monoclinic MgMoO₄(010)/monoclinic BiVO₄(110) stack, fit 2 by r2SCAN+rVV10 with HSE06 band edges → valence offset (film less substrate) -0.801 eV, conduction offset (film less substrate) 1.18 eV
vertical GeBi₂Te₄/CdPSe₃ heterostructure of monolayers by r2SCAN+rVV10 → binding energy 13.2 meV/Å², spacing 3.64 Å, interface dipole 0.0312 eV
orthorhombic MgSiN₂(010) contacted by tetragonal W₅Si₃(101) by r2SCAN+rVV10 with HSE06 band edges (remark: this method failed a lab check: a barrier's change between two metals on one substrate) → electron barrier 2.22 eV, hole barrier 3.37 eV
a-Ta₂Zr₂O₉/4H-SiC stack by dielectric-dependent PBE0 (remark: a learned potential made the glass) → calculated insulator gap 5.55 eV
α-Bi₂Ti₄O₁₁(201̄)/cubic Si(111) stack, fit 3 by r2SCAN+rVV10 with HSE06 band edges → valence offset (film less substrate) -2.42 eV, conduction offset (film less substrate) 0.0181 eV
orthorhombic Gd₃NbO₇(010)/rhombohedral MgTiO₃(011̄2) stack by r2SCAN+rVV10 with HSE06 band edges (remark: 4f levels left out) → valence offset (film less substrate) 1.40 eV, conduction offset (film less substrate) 0.388 eV
cubic RbCl(100)/tetragonal CuGaSe₂(110) stack, fit 2 by r2SCAN+rVV10 → work of separation 0.219 J/m², shortest distance across 2.32 Å, interface dipole -1.10 eV
interface of Zn₀.₇₅Cd₀.₂₅O with Mg₀.₃₁₂₅Cd₀.₁₈₇₅Zn₀.₅O, (0001) orientation, at the in-plane lattice constant of In₀.₃₁₂₅Ga₀.₆₈₇₅N by HSE06 with spin–orbit coupling (remark: this method failed a lab check: barrier for holes) → hole barrier from the first layer into the second 0.297 eV
rock-salt NaH(100) contacted by tetragonal Ti₅Te₄(110) by r2SCAN+rVV10 with HSE06 band edges (remark: this method failed a lab check: a barrier's change between two metals on one substrate) → electron barrier 2.33 eV, hole barrier 2.57 eV
Fm-3m CaTe(100) on P21 HfZrO4(001) [ferroelectric hafnia (100)] by r2SCAN+rVV10 → work of separation 0.644 J/m², shortest distance across 2.35 Å, interface dipole -0.321 eV
AgCdAlTe3 in Cm by DFT-r2SCAN → calculated band gap 0.90 eV
trigonal Er₂O₂Se(0001) contacted by fluorite-type NiSi₂(111), fit 2 by r2SCAN+rVV10 with HSE06 band edges (remark: this method failed a lab check: a barrier's change between two metals on one substrate; 4f levels left out) → electron barrier 1.59 eV, hole barrier 1.38 eV